First-principles data

GaAuLi in P6̄m2; r2SCAN meta-GGA; bulk elastic modulus: 73 GPa